* C16H20BrN (P21, No. 4): r2SCAN+rVV10 electron DOS mass mde 6.6 mₑ, conduction-band effective DOS at 300 K 4.2e+20 cm^-3, energy distance from the lowest conduction band to the next 0.00 eV, valence-band hole effective mass 17 mₑ, hole DOS mass mdh 13 mₑ, valence band effective density of states Nv at 300 K 1.2e+21 cm^-3
* K3Sc2MoO6 (C2/m, No. 12): r2SCAN+U electron DOS mass mde 3.8 mₑ, conduction-band effective DOS at 300 K 1.9e+20 cm^-3, splitting between the lowest CB and the next like-spin CB 0.48 eV, valence-band hole effective mass 4.3 mₑ, hole DOS mass mdh 9.8 mₑ, valence band effective density of states Nv at 300 K 7.7e+20 cm^-3
* C14H26Cl4Hg2N2O4P2S2 (P-1, No. 2): r2SCAN+rVV10 electron DOS mass mde 2.2 mₑ, conduction-band effective DOS at 300 K 8.3e+19 cm^-3, energy distance from the lowest conduction band to the next 0.38 eV, valence-band hole effective mass 8.5 mₑ, hole DOS mass mdh 7.4 mₑ, valence band effective density of states Nv at 300 K 5e+20 cm^-3
* Fr2NaCuF6 (Fm-3m, No. 225): r2SCAN electron DOS mass mde 7.6 mₑ, conduction-band effective DOS at 300 K 5.3e+20 cm^-3, splitting between the lowest CB and the next like-spin CB 0.02 eV, valence-band hole effective mass 9.6 mₑ, hole DOS mass mdh 15 mₑ, valence band effective density of states Nv at 300 K 1.5e+21 cm^-3
* La2SiO5 (C2/c, No. 15): r2SCAN electron DOS mass mde 1.1 mₑ, conduction-band effective DOS at 300 K 2.9e+19 cm^-3, energy distance from the lowest conduction band to the next 0.04 eV, valence-band hole effective mass 5.8 mₑ, hole DOS mass mdh 6.4 mₑ, valence band effective density of states Nv at 300 K 4.1e+20 cm^-3
* AgIn2Te3At (Cm, No. 8): r2SCAN+rVV10 electron DOS mass mde 0.17 mₑ, conduction-band effective DOS at 300 K 1.7e+18 cm^-3, energy distance from the lowest conduction band to the next 0.60 eV, valence-band hole effective mass 0.53 mₑ, hole DOS mass mdh 1.4 mₑ, valence band effective density of states Nv at 300 K 4.3e+19 cm^-3
* CdMoO2(PO4) (P21/c, No. 14): r2SCAN+U electron DOS mass mde 18 mₑ, conduction-band effective DOS at 300 K 1.9e+21 cm^-3, splitting between the lowest CB and the next like-spin CB 0.08 eV, valence-band hole effective mass 29 mₑ, hole DOS mass mdh 12 mₑ, valence band effective density of states Nv at 300 K 1e+21 cm^-3
* Ag6MgMo10O33 (P1): r2SCAN+U electron DOS mass mde 9.0 mₑ, conduction-band effective DOS at 300 K 6.8e+20 cm^-3, splitting between the lowest CB and the next like-spin CB 0.00 eV, hole DOS mass mdh 13 mₑ, valence band effective density of states Nv at 300 K 1.1e+21 cm^-3, ΔE to next VB (same spin) 0.03 eV
* Cs3MoF8 (I-42m, No. 121): r2SCAN+U electron DOS mass mde 2.2 mₑ, conduction-band effective DOS at 300 K 8.2e+19 cm^-3, splitting between the lowest CB and the next like-spin CB 0.64 eV, ΔE from CBM to opposite-spin CBM 0.42 eV, valence-band hole effective mass 30 mₑ, hole DOS mass mdh 15 mₑ
* Na3Bi3US8 (R-3m): r2SCAN+rVV10 electron DOS mass mde 4.1 mₑ, conduction-band effective DOS at 300 K 2.1e+20 cm^-3, splitting between the lowest CB and the next like-spin CB 0.00 eV, valence-band hole effective mass 13 mₑ, hole DOS mass mdh 7.3 mₑ, valence band effective density of states Nv at 300 K 4.9e+20 cm^-3
* WTe2 (P-6m2, No. 187): r2SCAN+rVV10 electron DOS mass mde 2.7 mₑ, conduction-band effective DOS at 300 K 1.1e+20 cm^-3, energy distance from the lowest conduction band to the next 0.00 eV, valence-band hole effective mass 1.1 mₑ, hole DOS mass mdh 2.0 mₑ, valence band effective density of states Nv at 300 K 7e+19 cm^-3
* KLiFe2Cl8 (C2/m, No. 12): r2SCAN+U+rVV10 electron DOS mass mde 16 mₑ, conduction-band effective DOS at 300 K 1.7e+21 cm^-3, splitting between the lowest CB and the next like-spin CB 0.00 eV, valence-band hole effective mass 4.7 mₑ, hole DOS mass mdh 5.6 mₑ, valence band effective density of states Nv at 300 K 3.3e+20 cm^-3